DFT results

According to MACE-MPA-0 (machine-learned potential), Ca3Pt3NiPd2Ge6 [F222, orthorhombic] (remark: doubtful: the cell and its end members may not have kept one structure) has a mixing enthalpy with respect to I-4m2 CaPtPdGe2 and I-4m2 CaPtNiGe2 of -6.396 meV atom⁻¹.